Simulation summary

2,2,6,6-tetramethyl-3,5-heptanedione (enol) adsorbed on bare β-Mo2N(001) (coverage 0.69 × 10¹⁴ cm⁻², molecular state) was studied in vdW-DF2 (remark: the surface is metastable, as it has a lower form), where its shortest bond from adsorbate O to surface Mo equals 2.12 angstrom.
Within ωB97M-V/SMD//B3LYP-D4, the aqueous reaction of HF₂⁻ and NH₄⁺ with SiF₃-NHSiH₃ (a model cluster for Si3N4) that breaks the Si–N bond (associative mechanism, 3 additional explicit waters, preformed etchant complex at 1 mol/L) (remark: this method missed its lab check; the change with temperature is unreliable; rough, as its top isn't a saddle; ωB97M-V's Si-N barriers are far below those from measured etch rates) is found to have a largest free energy barrier at 80 °C measured from the reactants or any preceding minimum of 39.4 kJ/mol and a log10 k (Eyring, per bond, k in s⁻¹, 80 °C, 1 M preassociated etchant) of 7.0.
Within r²SCAN+rVV10, the etch step (*Si)2(*SiF)SiF + HCl(g) → (*Si)2SiClF + *SiHF (HCl breaking the Si-Si dimer bond) on silicon (100) surface in the 2×1 reconstruction with one fluorine atom at each end of every dimer (simulation cell of 1.18 nm²) (remark: not checked against measurements) is found to have an initial-state adsorption energy Ead (negative for binding) of -0.23 eV and a product energy relative to the separated reactants of -1.24 eV.
an antipolar o-ZrO₂ (100) film (Pbca, freestanding, 6 cation layers thick) (indexed with a = 10.1 Å, b = 5.3 Å, c = 5.1 Å, 2 × (O → NH) per 27 Å² on each surface) was studied in PBEsol on r²SCAN+rVV10 geometries (remark: not checked against measurements; sensitive to the arrangement of H), where its unsigned vacuum potential jump ΔV_vac between opposite faces equals 0.00 eV.
Cr in an interstitial position (Crᵢ) in α-gallium oxide was studied in hybrid DFT (HSE06) (remark: this charge state isn't settled), where its minimum Cr–O interatomic distance in charge state +4 equals 1.77 angstrom, its minimum Cr–O interatomic distance in charge state +3 equals 1.95 angstrom and its minimum Cr–O interatomic distance in charge state +2 equals 2.02 angstrom.
Within DFT (LDA), ZnO (wurtzite), Na content 8.33% and Y content 8.33% of cation sites (zero pressure, one Zn₄₀Na₄Y₄O₄₈ SQS) (remark: not checked against measurements) is found to have an open-circuit longitudinal sound velocity along the c axis of 5.92 km s⁻¹.
Within hybrid DFT (HSE06), Li on In's site in zinc-blende InP (F-43m) (in its lowest form at each charge) is found to have a lowest principal elastic dipole moment at charge -1 and EF = Ev (positive sign: defect expands the lattice) of -5.0 eV, a median eigenvalue of Pij for q = -1 and EF = Ev (positive = lattice expansion) of -0.8 eV and a largest principal value of the elastic dipole tensor in charge state -1 with the Fermi level at the VBM (positive for lattice expansion) of -0.8 eV.
Within HSE06-D3//r²SCAN+rVV10, Cl₂ on hydroxylated wz-ZnO(10-10) (3.0 terminal OH, 3.0 bridging OH, 3.0 H₂O per nm²) (coverage 0.75 × 10¹⁴ cm⁻², molecular state) (remark: not checked against measurements) is found to have a binding energy to the surface (negative if bound) of -0.34 eV.
An ordered monolayer of the thiol C2H6S (R-SH → RS* + ½ H2, R = ethyl) on bare Cu(100) surface (4.51 × 10¹⁴ molecules/cm², 2 per cell) was studied in optB88-vdW on rev-vdW-DF2 geometries (remark: this kind of calculation missed its lab check; without the metal adatoms that real thiolates bind; such changes were mostly too negative; noisy by about 0.05 eV), where its work-function modification Δϕ due to the coating equals -1.29 eV.
Within hybrid DFT (HSE06), the complex formed by a B substitutional on C and an O substitutional on C (BC–OC) in 4H-silicon carbide (P6₃mc) (most stable geometry for each charge state) (remark: not checked against measurements) is found to have a ΔEf (q = 0) at a hydrostatic volume change ΔV/V0 = -1.5% of 136 meV, a ΔEf (q = 0) at a hydrostatic volume change ΔV/V0 = +1.5% of -137 meV, a strain-induced shift in formation energy under +2% in-plane biaxial strain on (001), charge state q = 0 of -480 meV, a change in defect formation energy at -1% strain under uniaxial stress along [100] for charge state 0, most favorable orientation of 6 meV and a change in defect formation energy at +1% strain under uniaxial stress along [100] for charge state 0, most favorable orientation of -138 meV.
Within HSE06-D3(BJ)//r²SCAN+rVV10, the reaction O-H* + Ru(EtCp)2 → O-Ru(EtCp)* + EtCpH (Ru(EtCp)2 = bis(ethylcyclopentadienyl)ruthenium) at a full inhibitor layer of (dimethylamino)trimethylsilane (bound by SiMe3(NMe2) + H* → SiC3H9* + C2H7N; 2.5 per nm²), less one molecule per cell, on amorphous HfO2 with 6.7 OH per nm² (1.19 nm² cell) (remark: not checked against measurements; from a constrained structure, not a true saddle; one patch of a glass that a learned potential made) is found to have a transition-state energy relative to the separated reactants of 1.46 eV, an activation energy Ea referenced to the adsorbed state of 2.71 eV and a change in transition-state energy due to the inhibitor (inhibited − uninhibited, most favorable site on each) of 0.74 eV.
Within r²SCAN+rVV10, monoclinic Hf₀.₅Zr₀.₅O₂, space group P21/c, with Si substituted on 6.25% of the cation sublattice (zero pressure, one Hf₁₅Zr₁₅Si₂O₆₄ SQS) is found to have an εr^S (static, mean) of 17.9, a lowest principal static dielectric constant at constant strain of 15.3, an intermediate principal low-frequency dielectric constant at constant strain, ionic plus electronic of 18.2 and a highest principal static relative permittivity at constant strain of 20.3.
Within DD-PBE0, a substitutional nitrogen impurity (N_O) in an amorphous oxide of In and Zn in the atomic ratio 5:1 (where the host O had one 1.93 Å bond to Zn and two bonds to In of 2.10 and 2.14 Å) (remark: a learned potential made the glass; not checked against measurements, and a related check on crystals missed; a single hole may be bound too weakly; one site in one model) is found to have an effective U of the defect of -0.21 eV.
An O atom (neighbours Ga at 1.91 Å (which has 3 O), In at 2.16 Å (6 O), In at 2.26 Å (5 O); 2.95 Å from the defect) at an O vacancy (charge +1; the missing O was bonded to 1 In, 2 Ga and 1 Zn; nearest metals Ga at 1.8 Å, In at 1.9 Å, Ga at 2.5 Å, Zn at 2.6 Å and Ga at 3.8 Å) in amorphous InGaZnO_x (In/Ga/Zn molar ratio 1/2/1) was studied in HSE06 on r²SCAN geometries (remark: not checked against measurements; a learned potential made the glass; this form is never the stable one in HSE06), where its contact hyperfine parameter for O-17 equals -51.8 MHz, its ¹⁷O hyperfine principal value (smallest in magnitude) equals -38.2 MHz, its ¹⁷O hyperfine tensor eigenvalue of second-largest magnitude equals -38.6 MHz and its oxygen-17 principal hyperfine parameter A of largest magnitude equals -78.5 MHz.
B2 RhAl (Pm-3m) was studied in RPBE (remark: not checked against measurements), where its Drude plasma frequency squared, (ħω_p,D)² equals 23.2 eV².
An F atom (in CF2; bonded to C; one of 2 alike) of reacted CF3 (split into CF2 (on Ni) and F (on Al)) on pristine NiAl (110) facet (at a coverage of 1.08/nm²) was studied in r²SCAN ΔSCF on r²SCAN+rVV10 geometries (remark: not checked against measurements; other products may be lower), where its F 1s binding energy shift relative to F bonded to H in gas-phase HF (work function of the adsorbate-free surface added) equals -2.60 eV, its initial-state contribution to the F 1s core-level shift relative to F bonded to H in gas-phase HF, with the work function of the adsorbate-free surface added equals 2.30 eV and its final-state term of ΔBE(F 1s) vs. F bonded to H in gas-phase HF, after adding the work function Φ of the adsorbate-free surface equals -4.90 eV.
Within CCSD(T)//ωB97X-D3(BJ), gaseous SbCl2(OEt) (name: dichloro(ethoxo)antimony) (remark: not checked against measurements) is found to have a VIE of 10.43 eV, an adiabatic electron affinity Eea of 1.41 eV and a VDE (anion) of 3.19 eV.
The reaction Mo(CO)6 → Mo(CO)5* + CO at a full inhibitor layer of butanoic acid (bound by nPrCOOH + NH2* → C4H7O2* + NH3; 4.3 per nm²), less one molecule per cell, on a-Si₃N₄ with 4.3 NH₂/nm² and 4.3 NH/nm² (lateral cell area 1.16 nm², under 10 Pa of gas) was studied in transition-state theory on HSE06-D3(BJ)//r²SCAN+rVV10 (remark: not checked against measurements; an unconfirmed saddle; its edge-sharing tetrahedra may be unusually reactive; one patch of a glass that a learned potential made; the slab has a lower form; with estimated vibrations), where its log10 of the first-order rate constant for reaction of the adsorbed species, in s⁻¹, at 250 °C equals -4.9.
Within DFT (r2SCAN), an In atom (bonded to 4 O; 3.20 Å from the defect) at an O vacancy holding one H (charge +1; as H on metal; the missing O was bonded to 3 In and 1 Ga; nearest metals Ga at 1.9 Å, In at 2.2 Å, In at 2.5 Å, In at 2.8 Å and In at 3.2 Å) in amorphous In-Ga oxide (In:Ga = 1:1) (remark: not checked against measurements; a learned potential made the glass; without the cell's charged background, about 0.2 eV higher per unit of positive charge; with the core hole its sign may differ) is found to have an initial-state chemical shift of the In 1s binding energy from its mean in the defect-free film of 0.29 eV and an initial-state chemical shift of the In 1s XPS binding energy from the same atom's defect-free value of 0.07 eV.
An O atom (bonded to S) of intact adsorbed SO2 on clean Rh(111) surface (at a coverage of 1.01/nm²) was studied in PBEsol ΔSCF on r²SCAN+rVV10 geometries (remark: not checked against measurements), where its O 1s binding energy shift relative to O bonded to S in gas-phase SO₂ (work function of the adsorbate-free surface added) equals -4.56 eV.
gaseous CF2CF2CN was studied in ωB97M-V//ωB97X-D3(BJ) (remark: not checked against measurements), where its adiabatic ionization potential equals 9.31 eV.
the gas-phase ion-pair process e⁻ + SnH(NH₂) → SnH⁺ + NH₂⁻ + e⁻ was studied in PBE0-D3(BJ)//ωB97X-D3(BJ) (remark: not checked against measurements), where its 0 K thermochemical limit for the reaction equals 9.92 eV.
Within harmonic transition-state theory on optB88-vdW//rev-vdW-DF2, the reaction Ru(C6H6)(chd)* → Ru(cyclo[CH2CHCHCHCHCH])(C6H6)* + H* on Ru(0001) (chd: 1,3-cyclohexadiene) (remark: the same calculation in rev-vdW-DF2 missed its lab check on barriers) is found to have a decadic logarithm of the forward rate coefficient in s⁻¹ at 200 °C of 1.8, a decadic logarithm of the forward rate coefficient in s⁻¹ at 300 °C of 3.7, a decadic logarithm of the forward rate coefficient in s⁻¹ at 400 °C of 5.0, a log10 kb (s⁻¹ per site, unit coverages) at 300 °C of -17.3 and a log10 of the probability of reaction per surface impingement from the gas at 300 °C of -0.1.
The reaction MoCl5 → MoCl4* + Cl* at a full inhibitor layer of hexanethiol (bound by HexSH + OH* → C6H13S* + H2O; 4.5 per nm²) on non-crystalline Al₂O₃ with 7.2 surface OH groups per square nanometer (lateral cell area 1.11 nm², under 10 Pa of gas) was studied in transition-state theory on HSE06-D3(BJ)//r²SCAN+rVV10 (remark: not checked against measurements; a higher saddle may lie on the way; a surface atom is drawn up, over an unknown barrier; an unconfirmed saddle; its electronic state is in doubt; one patch of a glass that a learned potential made; the slab has a lower form; with estimated vibrations), where its log10 of the first-order rate constant for reaction of the adsorbed species, in s⁻¹, at 400 °C equals -1.3.
The reaction O-H* + Hf(NMe2)4 → O-Hf(NMe2)3* + HNMe2 (Hf(NMe2)4 = tetrakis(dimethylamido)hafnium) at a full inhibitor layer of butanoic acid (bound by nPrCOOH + OH* → C4H7O2* + H2O; 3.4 per nm²) on amorphous SiO2 with 4.1 OH per nm² (1.45 nm² cell, gas at 10 Pa) was studied in transition-state theory on ωB97M-V//r²SCAN+rVV10 (remark: not checked against measurements; an unconfirmed saddle; one patch of a glass that a learned potential made; the slab has a lower form; with estimated vibrations), where its log10 of the net rate per site in s⁻¹ at 150 °C, ignoring competing reactions equals -8.0, its log10 of the net rate per site in s⁻¹ at 250 °C, ignoring competing reactions equals -7.4 and its log10 of the net rate per site in s⁻¹ at 350 °C, ignoring competing reactions equals -7.1.
Within scalar-relativistic CCSD(T), a pair of neutral Y and I atoms in vacuum (zero of energy at infinitely separated atoms, lowest electronic state obtained) (remark: not checked against measurements) is found to have an E_int at R = 0.9 Å of 395.3 eV, an E_int at R = 1 Å of 263.6 eV, an E_int at R = 1.1 Å of 181.2 eV, an E_int at R = 1.2 Å of 126.1 eV, an E_int at R = 1.5 Å of 43.57 eV and an E_int at R = 1.6 Å of 29.82 eV.
Within scalar-relativistic MP2, a pair of neutral Li and Cd atoms in vacuum (lowest-energy state found, classical scattering from the repulsive branch, as a function of c.m. collision energy) (remark: not checked against measurements) is found to have an elastic momentum-transfer cross section Qm at 100 eV of 2.12 Å², an elastic momentum-transfer cross section Qm at 300 eV of 1.09 Å², an elastic momentum-transfer cross section Qm at 1000 eV of 0.463 Å² and an elastic momentum-transfer cross section Qm at 3000 eV of 0.186 Å².
a polar o-phase (Pca21) Hf₀.₅Zr₀.₅O₂ (100) film with 2 layers of metal ions and vacuum on both sides (polar axis along c, alternating Hf and Zr planes, 2 H₂O adsorbed per 26 Å² surface cell on each side) was studied in one-shot HSE06 on r²SCAN+rVV10 orbitals and geometries (remark: not checked against measurements; sensitive to the arrangement of H; the k-mesh can miss a band edge), where its bulk-based EA of the positively polarized surface equals 1.07 eV and its bulk-referenced electron affinity (negative polarization face) equals 1.23 eV.
Within LDA on r²SCAN+rVV10 geometries, a T-phase (P42/nmc) ZrO₂ (101) film with 6 layers of metal ions and vacuum on both sides (indices based on a 3.6 × 3.6 × 5.2 Å unit cell, no adsorbates, 2 La_Zr + 1 V_O per 45 Å² cell, dopants at the slab center) (remark: not checked against measurements; the doped film is only metastable) is found to have a La doping energy ΔE with uptake of La₂O₃ (hexagonal) and release of ZrO₂ (monoclinic) of -0.051 eV per La and a magnitude of the change in the vacuum-level step ΔE_vac due to doping of 0.45 eV.
the aqueous conversion of [Mg(HO2)(H2O)5]⁺ (octahedral, singlet, ligand bound by 1 O, protonated at O) to [Mg(HO2)(H2O)4]⁺ (octahedral, singlet, ligand bound by 1 O and 1 OH, protonated at coordinated O) (balanced by liquid water; ligand, in any protonation state: peroxide) was studied in ωB97M-V/SMD//B3LYP-D4 with no outer waters (remark: not checked against measurements), where its standard Gibbs free energy change at 25 °C equals 1.9 kJ/mol.
the gas-phase reaction SnH3(NiPr2) → SnH4 + iPrN=CMe2 was studied in transition-state theory on ωB97M(2)//PBE0-D3(BJ) (remark: not checked against measurements), where its log10(k∞/s⁻¹) at 200 °C equals -14.0, its log10(k∞/s⁻¹) at 300 °C equals -9.2 and its log10(k∞/s⁻¹) at 400 °C equals -5.8.
An O atom (bonded to 3 In at 2.02 to 2.13 Å) in low-density amorphous InGaZnO₄ (4.75 g/cm³) (defect-free, melt-quenched sample 2) was studied in r²SCAN with semicore states (remark: such values missed their lab check; a learned potential made the glass), where its C_Q(¹⁷O) equals 5.95 MHz.